A Ga atom (with a share of the trapped electrons; neighbours O at 1.84, 1.84, 1.86 and 1.89 Å; nearest metal Ga at 2.70 Å; 2.25 Å from the defect) at an O vacancy (charge 0; the missing O was bonded to 1 In, 1 Ga and 2 Zn; nearest metals In at 1.9 Å, Zn at 2.0 Å, Zn at 2.2 Å, Ga at 2.3 Å and Zn at 3.6 Å) in low-density a-InGaZnO₄ (ρ = 5.53 g/cm³) was studied in HSE06 on r2SCAN geometries (remark: such values missed their lab check; a learned potential made the glass; the sign means little, as η is near 1), where its quadrupole coupling C_Q of ⁷¹Ga equals 17.9 MHz and its field-gradient asymmetry η equals 0.91.